Calculated properties

AgCu2I4 (P-42m, #111) by r²SCAN -> lattice constant a 5.986 Å, lattice constant c 6.360 Å, density 5.410 g/cm³, mean distance to the nearest neighbour 2.621 Å, shortest distance from Ag to its first shell of neighbours 2.793 Å, longest distance from Ag to its first shell of neighbours 2.793 Å
CsNbCl6 (cesium hexachloroniobate(V)) (R-3, #148) by HSE06 (remark: doubtful: two programs disagree under PBEsol) -> lattice constant a 9.970 Å
CsCl-type RuSi (Pm-3m), -2.4% uniaxial strain along [111] by r²SCAN -> lattice constant a 2.908 Å, density 8.728 g/cm³, mean distance to the nearest neighbour 2.462 Å, shortest distance from Si to its first shell of neighbours 2.462 Å, longest distance from Si to its first shell of neighbours 2.537 Å, mean transverse strain 0.923 % [experiment: unstrained RuSi (CsCl type, Pm-3m): a = 2.909 Å; unstrained RuSi (β, B2, Pm-3m): density 8.5 g/cm³]
La3As2S (Immm, #71) by r²SCAN -> lattice constant a 4.319 Å, lattice constant b 6.101 Å, lattice constant c 12.92 Å, density 5.838 g/cm³, mean distance to the nearest neighbour 3.048 Å